Computed values

crystal & symmetry & case & functional & remark & bulk modulus [GPa] & experiment \\
\hline
cubic O$_3$PbTi & - & - & r2SCAN & - & 197 & O3PbTi (tetragonal perovskite, P4mm): bulk modulus = 82.4 GPa (powder, 298 K, Birch-Murnaghan fit, K0' fixed at 4, diamond-anvil X-ray diffraction) \\
AlGa$_3$In$_2$Sb$_6$ & Pmm2, No. 25 & - & PET-MAD-S 1.6 (machine-learned potential) & - & 46 & - \\
Cu & - & - & PBE & doubtful & 142 & bulk modulus = 137.8 GPa \\
CdSn2Se2Te & C2/c & C2 order with 56% unlike pairs & rev-vdW-DF2 & - & 41 & - \\
Au & - & - & LDA & - & 213 & bulk modulus = 166 GPa (approximate) \\
Co$_4$TiW & F$\bar{4}$3m, No. 216 & - & EAM (force field) & - & 194 & - \\
B1 HfN & - & - & r2SCAN & - & 292 & bulk modulus = 306 GPa (rock salt) \\
Ir$_2$NiPdSi$_4$ & Pm, No. 6 & - & SevenNet-0 (machine-learned potential) & doubtful: it relaxed to a cell whose proportions differ from the given one's by over 8% & 174 & - \\
W2MoN3 & Imm2 & - & SevenNet-0 (machine-learned potential) & - & 355 & - \\
In4Al2N3As3 & Cm & - & SevenNet-l3i5 (machine-learned potential) & - & 65 & - \\
InBAsP & Pmn21 & - & PET-OMat-S (machine-learned potential) & - & 82 & - \\
Al$_2$LuO$_6$Y & Imm2, No. 44 & - & r2SCAN & - & 209 & - \\
ReVZr & Imma, No. 74 & - & PET-OMAD-S (machine-learned potential) & - & 180 & - \\
Gd1 Ge2 Hf2 & I4/mmm, tetragonal & - & PET-OMat-S (machine-learned potential) & - & 89 & - \\
CHf & Fm$\bar{3}$m, No. 225 & at the lattice parameters of NbC & PET-OMat-S (machine-learned potential) & - & 342 & unstrained CHf (Fm-3m): bulk modulus = 241 GPa (298 K) \\
NiCoPtAl3 & P4mm & - & PET-OMat-S (machine-learned potential) & - & 171 & - \\
SbB5N6 & P3m1 & - & MACE-MPA-0 (machine-learned potential) & - & 289 & - \\
As$_4$CHf$_4$ & I4/mmm, No. 139 & - & PET-OMat-S (machine-learned potential) & - & 85 & - \\
O$_4$SiTi & R$\bar{3}$m, No. 166 & - & SevenNet-l3i5 (machine-learned potential) & - & 106 & - \\
ZnSnS3 & R-3 & - & PET-OMat-S+D3(BJ) (machine-learned potential) & - & 44 & - \\
Sc2GaAl3N6 & Cm & - & PET-OMAD-S+D3(BJ) (machine-learned potential) & - & 228 & - \\
InO$_3$Sc & C2/m, No. 12 & - & SevenNet-0 (machine-learned potential) & - & 133 & - \\
Si$_2$VW & Pmm2, No. 25 & - & PET-OMAD-S (machine-learned potential) & - & 201 & - \\
Re$_3$S$_4$Te$_4$W & R3m, No. 160 & - & PET-MAD-S 1.6 (machine-learned potential) & - & 74 & - \\